Simulation summary

1. the aqueous cleavage of the Si-F bond of Si(OH)3-F by OH⁻, 3 further explicit waters, etchant at 1 mol/L, associative path: ωB97M-V/SMD//B3LYP-D4 (remark: this method missed its lab check) relative electronic energy of the pre-reactive complex (separated reactants set to zero) -98.4 kJ mol⁻¹, electronic energy of the first transition structure (Si–O formation accompanied by 2 H transfers) measured from the reactants at infinite separation -53.9 kJ mol⁻¹, electronic energy change on forming the intermediate adduct from the isolated reactants -107.1 kJ mol⁻¹, TS2 electronic energy (Si-F bond breaks, vs. free reactants) -94.5 kJ mol⁻¹, electronic energy of the post-reaction complex with respect to the separated reactants -115.0 kJ mol⁻¹
2. amorphous 1:3:6 indium-gallium-zinc oxide, O atom (bonded to 2 Ga and 1 Zn; 3.71 Å from the defect) at an O vacancy holding two H (charge +2; as one H on metal and a hydroxyl; the missing O was bonded to 1 Ga and 3 Zn; nearest metals Ga at 1.7 Å, Zn at 2.0 Å, Zn at 2.1 Å, Zn at 2.4 Å and Ga at 3.3 Å): DFT-r2SCAN (remark: such values missed their lab check; a learned potential made the glass; includes a lasting rearrangement of the glass) ¹⁷O NMR quadrupolar coupling parameter C_Q 4.27 MHz, EFG asymmetry parameter η 0.47
3. Ta (space group Im-3m, No. 229), Ti solute atom at an Ta lattice site, coherent TB on (112),, after sliding sideways from the ideal structure: DFT-r2SCAN net atomic charge of Ti from Bader analysis, site nearest the fault plane 1.05 e, dNN(Ti), site closest to fault plane 2.801 Å, net atomic charge of Ti from Bader analysis, far from the fault 1.05 e, Ti nearest-neighbour distance far from the fault plane 2.868 Å, defect relaxation volume away from the fault, in the bulk-like region -1.0 Å3
4. pristine (0001) facet of α-phase Al2O3, C atom (in C9H24HfN3; bonded to 2 H, N and C; C-N 1.46 Å, C-C 1.52 Å) of the adsorbed product of the step Hf(NEtMe)4 → Hf(NEtMe)3* + NEtMe*, coverage 0.73 per nm²: HSE06 ΔSCF on r2SCAN+rVV10 geometries (remark: not checked against measurements; the product may have lower forms) shift in C 1s core binding energy relative to carbon attached to 2 H, N and another C in Hf(NMeEt)4 gas -0.86 eV
5. hafnium ad-atom on a single freestanding sheet of 2H-phase MoSe2: rev-vdW-DF2 thermodynamically stable charge state with the Fermi level at mid-gap 0.00 e
6. product adduct in the gas-phase ligand-exchange reaction of Si(CH3)4 with BH3 to give SiH(CH3)3 and BH2CH3, singlet: ωB97X-D3(BJ) B–C distance (bond formed in the reaction) 1.60 Å, Mayer bond order of the new B–C bond made by the reaction 1.15
7. ScAl7N8 (space group Cm, No. 8), P_i defect, an ordered alloy, in the growth that favours it most, with chemical potentials relative to the elements of -0.12 eV for P: r2SCAN with HSE06 band edges (remark: a lower state may be missing; the host itself is unstable; the chemical potentials are unsure; not checked against measurements) charge-state 0 formation energy (EF at the VB maximum) 5.91 eV, charge-state -1 formation energy (EF at the VB maximum) 9.56 eV
8. baddeleyite (ZrO2), Re_Zr defect, in its lowest form at each charge: DFT-r2SCAN (remark: the supercell may bias an open shell's anisotropy; not checked against measurements) biaxial strain coefficient of the formation energy ((001) plane, tensile strain positive) in charge state +1, Fermi energy at the valence-band maximum 106 meV/%, dE_f/dε (uniaxial stress ∥ [100], tensile ε > 0, q = +1, EF = E_VBM) 56 meV/%
9. hydroxylated β-Ga2O3(010), with 5.8 terminal OH and 5.8 bridging OH per nm², band of the O-H stretch of OH bonded to Ga (4 modes per cell), 1.4 nm² cell: r2SCAN+rVV10 (remark: noisy force constants) k∥ (Cartesian, interatomic, along the bond) 50.0 eV/Å²
10. rhombohedral AlF3, H_F defect: DFT-r2SCAN QTAIM charge of the H atom with the defect in the +2 charge state 0.75 e, QTAIM charge of the H atom with the defect in the 0 charge state -0.77 e
11. bixbyite In2O3, N_O defect, charge +3, spin 1, about C1 symmetry, nucleus: O with 4 In at 2.15 to 2.25 Å, 2.86 Å from the atom with the most spin: PBEsol on HSE06 geometries ¹⁷O A_iso -3.26 MHz, electron–nuclear dipolar coupling constant T for ¹⁷O (A∥ = A_iso + 2T) -2.60 MHz, ¹⁷O quadrupolar coupling constant CQ -1.19 MHz, Voronoi spin population of the atom 0.041 electrons
12. zincblende GeSi (space group F-43m, No. 216), Pd_Si defect: DFT-r2SCAN (remark: the spin is unsure) no. of unpaired e⁻ (charge 0) 0.0, no. of unpaired e⁻ (charge -1) 1, μ_Pd in the PAW sphere at defect charge state q = -1 0.21 Bohr magnetons
13. antipolar orthorhombic (Pbca) HfO2 with Si on 12.5% of the cation sites, with the dopants filling adjacent cation planes in turn, normal to the polar phase's c axis, stress-free, Hf28Si4O64 cell: DFT-r2SCAN (remark: not checked against measurements) pseudocubic lattice parameter, shortest axis 5.004 Å, intermediate pseudocubic lattice parameter 5.021 Å, largest pseudocubic lattice parameter 5.200 Å
14. a-InGaZnO4 at a low density of 4.75 g/cm³, Ga atom (bonded to 5 O; to 4 O without the defect; 3.71 Å from the defect) at an O vacancy holding one H (charge +1; as H on metal; the missing O was bonded to 2 Ga and 1 Zn; nearest metals Zn at 2.0 Å, Ga at 2.5 Å, Ga at 3.3 Å, In at 3.6 Å and In at 3.7 Å): DFT-r2SCAN (remark: such values missed their lab check; a learned potential made the glass; includes a lasting rearrangement of the glass; the sign means little, as η is near 1) NQCC C_Q for Ga-71 -20.8 MHz, EFG asymmetry parameter η 0.95
15. amorphous HfO2 with 6.7 OH/nm², tetrakis(ethylmethylamido)hafnium adsorbed on a full inhibitor layer of butanethiol (bound by BuSH + OH* → C4H9S* + H2O; 3.3 per nm²), less one molecule per cell,, 1.19 nm² cell, gas at 10 Pa: transition-state theory on HSE06-D3(BJ)//r2SCAN+rVV10 (remark: not checked against measurements; one patch of a glass that a learned potential made; with estimated vibrations) log10 of the fractional coverage of physisorbed or chemisorbed intact molecules in equilibrium with the gas at 250 °C, not counting reactions -5.5
16. Ga-Zn-O in the amorphous phase (Ga:Zn at. ratio 5:1), O atom (bonded to 3 Ga; 3.15 Å from the defect) at an O vacancy (charge +2; the missing O was bonded to 4 Ga; nearest metals Ga at 1.9 Å, Ga at 2.1 Å, Ga at 2.2 Å, Ga at 2.4 Å and Ga at 3.6 Å): LAK on r2SCAN geometries (remark: such values missed their lab check; a learned potential made the glass) ¹⁷O NMR quadrupolar coupling parameter C_Q 4.90 MHz
17. gaseous YF3, name: yttrium trifluoride: ωB97M-V//ωB97X-D3(BJ) (remark: not checked against measurements) vertical ionization energy 13.46 eV, vertical first electron affinity 0.68 eV, AEA 0.90 eV, vertical photodetachment energy of the anion 1.15 eV
18. cyclo[C(CHCH3)CHCHCHCH] adsorbed on Si-terminated CoSi2(111): detailed balance with unit sticking on rev-vdW-DF2 (remark: this method missed its lab check on binding energies) desorption rate constant at 200 °C, log10(k/s⁻¹) 1.6, desorption rate constant at 300 °C, log10(k/s⁻¹) 4.5, desorption rate constant at 400 °C, log10(k/s⁻¹) 6.6
19. the reaction SiH3SiH2* → SiH3* + SiH2* on Si-terminated tetragonal MoSi2(112): rev-vdW-DF2 Si–Si distance at the transition state (breaking bond) 2.40 Å, imaginary frequency of the transition state (magnitude, rigid slab) 85 cm⁻¹, Q_ads^TS (Bader, net) 0.01 e, ZPE correction to the forward barrier -0.02 eV
20. vapor-phase oxidative addition (OA) step RhCl(CO)2 + H2O → RhH(OH)Cl(CO)2: ωB97M-V//ωB97X-D3(BJ) (remark: this method missed its lab check on activation energies) Δ‡H at 298 K (singlet PES, referenced to separated reactants) 71.8 kJ mol⁻¹
21. 4H-SiC (space group P63mc), interstitial Ru, 4H polytype, charge +2, atom: Si with 4 C at 1.77 to 2.01 Å and 1 Ru at 2.16 Å, 2.2 Å from the defect: DFT-r2SCAN Si Bader charge q (ground state) 2.66 e, defect-induced change in the Bader charge on silicon -0.07 e
22. In-Zn-O in the amorphous phase (In:Zn at. ratio 1:3), O atom (of a hydroxyl; neighbours Zn at 1.97 Å (which has 5 O), In at 2.10 Å (6 O); H at 1.011 Å; 1.01 Å from the defect) at interstitial H (charge +1; as a hydroxyl; nearest metals Zn at 2.3 Å, In at 2.5 Å, Zn at 2.7 Å, Zn at 2.7 Å and Zn at 2.8 Å): HSE06 on r2SCAN geometries (remark: such values missed their lab check; a learned potential made the glass; includes a lasting rearrangement of the glass) ¹⁷O NMR quadrupolar coupling parameter C_Q -3.71 MHz, EFG asymmetry parameter η 0.70
23. 2×1 reconstruction of the clean Si(001) surface, reaction P(SiH3)3(g) → P(SiH3)2* + SiH3* (dissociative adsorption; the two halves go to the two atoms of one dimer) at whichever two nearby dimer atoms give the lowest path (bare Si and bare Si), 2.36 nm² cell: r2SCAN+rVV10 (remark: this method missed its lab check on barriers; a lower path may exist) activation barrier from the adsorbed state 0.41 eV, TS energy vs. separated reactants -1.31 eV, reverse activation barrier Ea(rev) 1.33 eV
24. CH3NCH adsorbed on RhAl(110) exposing both Al and Rh atoms: rev-vdW-DF2 total net Bader charge summed over the adsorbate atoms -0.69 e, change in work function due to adsorption of one adsorbate per 1.01 nm² -0.68 eV, maximum harmonic vibrational wavenumber of the adsorbate 3012 cm⁻¹